Simulation summary

Q: What does DFT-r2SCAN give for TiP-type hafnium monophosphide [P63/mmc]?
A: The absorption of a small sphere in water (400 to 700 nm) is 18 μm²/μm³ and the absorption of a small sphere in water (700 to 1350 nm) is 4.9 μm²/μm³.

Task: estimate the DFT-r2SCAN result for Al2MgSrZn2 [P-3m1].
Answer: absorption of a small sphere in water (400 to 700 nm) 11 μm²/μm³ and absorption of a small sphere in water (700 to 1350 nm) 5.3 μm²/μm³